ordered TiSi₀.₇₅Ge₀.₂₅Te in I4̄2m, tetragonal / HSE (remark: doubtful: it includes the strain energy of another functional's geometry) / enthalpy of formation -0.66 eV/atom
PbHfSe3 in P-1 / PET-MAD-S 1.6 (machine-learned potential) (remark: without LO-TO splitting) / highest-frequency Γ mode without LO–TO splitting 215 1/cm
SrNi2F6 in P-31m / HSE / lowest q = 0 optical phonon frequency ν_opt (minus sign if imaginary) 112.7 1/cm
ZnY₂ScN in P4/mmm, tetragonal / r²SCAN / density of states within about 0.2 eV of the Fermi energy 0.627 states/eV per atom / intraband plasma frequency ωp (isotropic average) 2.125 eV / Drude ħω_p (ab-plane component) 1.963 eV / Drude ħω_p (c-axis component) 2.417 eV / ⟨ρλ⟩ (orientational average) 25.02 10⁻¹⁶ Ω m² / ρλ perpendicular to the c-axis 29.29 10⁻¹⁶ Ω m²
Au₃SF₂ in Immm, orthorhombic, uniaxially strained by +2.4% along [100] / HSE06+D3(BJ) / density of states within about 0.2 eV of the Fermi energy 0.167 states/eV per atom / strain energy 2.413 meV per atom / σ (uniaxial, tension positive) 1.952 GPa
CaReF6 in R-3, +2% biaxial strain in the (11-20) plane / HSEsol / lowest q = 0 optical phonon frequency ν_opt (minus sign if imaginary) 23.17 1/cm
Nb₆PdPt in Pm3̄, cubic / GGA-PBEsol / vL (polycrystal) 5.571 km/s / shear sound speed (polycrystalline) 2.841 km/s / elastic-constant Debye temperature TD 369.7 K
P4Se3 in Pnma, on the lattice of As4Se3 / rVV10 (remark: without LO-TO splitting) / highest-frequency Γ mode without LO–TO splitting 451 1/cm
3R-NbS₂ / LDA / density of states within about 0.4 eV of the Fermi energy 0.723 states/eV per atom
ZrNi₂Ag₃ in P6/mmm, hexagonal / HSE03 / density of states within about 0.2 eV of the Fermi energy 0.509 states/eV per atom
TaRu₅Si₄ in P4/mmm, tetragonal, biaxially strained by -0.75% in the (110) plane / HSE / average volume per atom 12.8 Å^3/atom
Mo₂Cu₃Ag₃ in Amm2, orthorhombic / MVS / density of states within about 0.2 eV of the Fermi energy 0.849 states/eV per atom
Be3HgS4 in Cmmm / PET-OMat-S (machine-learned potential) / average volume per atom 14.9 Å^3/atom
Mg₂Si₂Bi₃Sb in C2, monoclinic / HSE / calculated band gap 0.51 eV
CsMg₄PAs₂ in P4/mmm, tetragonal / GGA-PBEsol / enthalpy of formation -0.66 eV/atom
Ag₂NbAsO₆ in P1̄, triclinic / r²SCAN / calculated band gap 2.20 eV
ordered PbS₀.₂Se₀.₄Te₀.₄ in I4mm, tetragonal / GGA-PBEsol / direction-averaged hole mass mh (harmonic mean) 0.160 m_e
Zn2P in Fm-3m / HSE / calculated band gap 0.00 eV
ordered Mg₀.₂₅Zn₀.₇₅S₀.₅Te₀.₅ in C2, monoclinic, uniaxially strained by -1.6% along [100] / PET-OMat-S (machine-learned potential) / lowest q = 0 optical phonon frequency ν_opt (minus sign if imaginary) 65.13 1/cm
HfTiN₂S in I4mm, tetragonal / PET-OMAD-S (machine-learned potential) / enthalpy of formation -1.52 eV/atom
ordered Sn₀.₄Ge₀.₂Si₀.₄ in R3̄m, rhombohedral / GFN1-xTB (tight binding) / lowest q = 0 optical phonon frequency ν_opt (minus sign if imaginary) 16.12 1/cm
Cs2CdZnP2 in P-6m2 / PET-OMat-S (machine-learned potential) / lowest q = 0 optical phonon frequency ν_opt (minus sign if imaginary) 36.47 1/cm
BaRu₂S₄O₂ in C2, monoclinic / GGA-PBEsol (remark: without LO-TO splitting) / highest-frequency Γ mode without LO–TO splitting 595 1/cm
RuAl2 in Fddd, -1% biaxial strain in the (100) plane / rev-vdW-DF2 (remark: without LO-TO splitting) / highest-frequency Γ mode without LO–TO splitting 466 1/cm
HfZr₂VN₄ in P2/m, monoclinic, in the unit cell of HfZr₂TaN₄ / r²SCAN / average nearest-neighbor distance 2.246 angstrom / mean distance between the vanadium site and the 6 closest atoms 2.241 angstrom
Nb2WMo9 in Immm / r²SCAN / average volume per atom 16.0 Å^3/atom
Ca₅NbO₆ in C2/m, monoclinic, uniaxially strained by +1.2% along [100] / PET-OMat-S (machine-learned potential) (remark: without LO-TO splitting) / highest-frequency Γ mode without LO–TO splitting 428 1/cm
ordered SrSb₀.₅As₂.₅ in Cm, monoclinic / r2SCAN+D3(BJ) / enthalpy of formation -0.68 eV/atom
Rh2MgIn in P4/mmm / optB88-vdW / calculated band gap 0.00 eV
Hf2S3Se in Pm / rVV10 / lowest q = 0 optical phonon frequency ν_opt (minus sign if imaginary) 53.81 1/cm
SrCuSeF in P4/nmm, tetragonal, uniaxially strained by +2% along [110] / AM05 (remark: without LO-TO splitting) / highest-frequency Γ mode without LO–TO splitting 301 1/cm
Hf₂WB₂ in P4/mbm, tetragonal / BEEF-vdW / calculated band gap 0.00 eV